DFT results

Crystal & Case & Theory & Remark & log₁₀ of the reaction probability per gas-surface collision at 300 °C, without blocking by the layer \\
\hline
reaction Ru(C6H6)(tmm)* → Ru(CH2C(CH)CH2)(C6H6)* + H* on Ru(0001) precovered with 10.1 O per nm² & 1.59 nm² cell, tmm: trimethylenemethane & harmonic transition-state theory on r2SCAN+rVV10//rev-vdW-DF2 & the same calculation in rev-vdW-DF2 missed its lab check on clean surfaces' barriers; any barrier to entering the layer is left out; may be too fast, as any rise to the separated fragments isn't counted & -1.4 \\